First-principles data

We ran GGA-PBEsol on MgO:Be (rock salt, 2 Be_Mg in 16 f.u.) (one quasi-random cell, (001) film clamped to the lattice of VN, space group P1) (remark: not checked against measurements) and found that its frequency of the lowest optical mode at Γ in the 32-atom cell without LO-TO splitting is 182 cm⁻¹ and its highest long-wavelength optical phonon frequency (32-atom cell, no longitudinal-transverse splitting) is 802 cm⁻¹. When PtO2 adsorbed on Pt(111) is calculated with detailed balance with unit sticking on optB88-vdW//rev-vdW-DF2 (remark: the same calculation in rev-vdW-DF2 missed its lab check on binding energies), the log10 of the thermal desorption rate constant k_des in s⁻¹ at 200 °C is -13.7, the log10 of the thermal desorption rate constant k_des in s⁻¹ at 300 °C is -8.4 and the log10 of the thermal desorption rate constant k_des in s⁻¹ at 400 °C is -4.6. When the gas-phase dissociation SiMe(OMe)2 → Si(OMe)2 + CH3 is calculated with B2GP-PLYP-D3(BJ)//ωB97X-D3(BJ) (remark: not checked against measurements), the BDE(0 K) is 1.66 eV. When B on Sn's site in rutile SnO2 [P42/mnm] (charge -1, B relaxed off the site, like an interstitial beside a vacancy, no free-carrier scattering, 1e20 defects/cm³) is calculated with PBEsol (partly with r²SCAN force constants) + T-matrix and Boltzmann transport (remark: the same calculation in r2SCAN missed its lab check on dopants that give free carriers), the mean phonon-defect scattering rate at 1.5 THz (mass perturbation only) is 0.67 ns⁻¹, the mean phonon-defect scattering rate at 2 THz (mass perturbation only) is 2.2 ns⁻¹, the mean phonon-defect scattering rate at 3 THz (mass perturbation only) is 12 ns⁻¹, the mean phonon-defect scattering rate at 4 THz (mass perturbation only) is 37 ns⁻¹, the mean phonon-defect scattering rate at 6 THz (mass perturbation only) is 53 ns⁻¹ and the mean phonon-defect scattering rate at 8 THz (mass perturbation only) is 59 ns⁻¹. We ran transition-state theory on rev-vdW-DF2//r²SCAN+rVV10 on the etch step (*NH)2(*O)SiF + HF(g) + NH3(g) → (*NH)(*O)SiF2 + *NH2 + NH3(g) (HF breaking the Si-N back bond, with NH3 as the proton's relay) on amorphous Si₂N₂O surface with 1.7 NH₂/nm², 3.4 OH/nm² and 3.4 NH/nm² (at the Si that starts bonded to F at 1.59, O at 1.64, N at 1.69 and N at 1.71 Å, whose 1.71 Å bond breaks, 1.18 nm² cell) (remark: r2SCAN+rVV10 missed its lab check on barriers; its edge-sharing tetrahedra may be unusually reactive; one patch of a glass that a learned potential made; one site of one small amorphous model; the surface is metastable, as it has a lower form) and found that its log10 of the rate constant in s⁻¹ for reaction from the adsorbed state at 25 °C is 5.2, its log10 of the rate constant in s⁻¹ for reaction from the adsorbed state at 250 °C is 7.8 and its log10 of the rate constant in s⁻¹ for reaction from the adsorbed state at 600 °C is 9.2. We ran ωB97M-V//ωB97X-D3(BJ) on the gas-phase dissociation MnS⁺ → Mn + S⁺ (remark: not checked against measurements; spin-contaminated) and found that its dissociation energy at 0 K is 5.17 eV. When the reaction RuCp2* → Ru(cyclo[CCHCHCHCH])(Cp)* + H* on Ru(0001) precovered with 3.8 NH per nm² (1.59 nm² cell) is calculated with rev-vdW-DF2 (remark: this method missed its lab check on clean surfaces' barriers), the intrinsic activation energy of the surface step, from the adsorbed reactant is 0.40 eV. When the surface reaction CH₃CHC_ads → CH₂CHC_ads + H_ads on single-crystal Mo(110) is calculated with rev-vdW-DF2, the breaking C-H bond distance at the TS is 1.55 Å, the magnitude of the TS imaginary frequency with the slab atoms held fixed is 935 cm⁻¹, the net atomic Bader charges summed over the adsorbate in the transition state is -1.22 e and the ZPE(TS) − ZPE(reactant state) is -0.13 eV.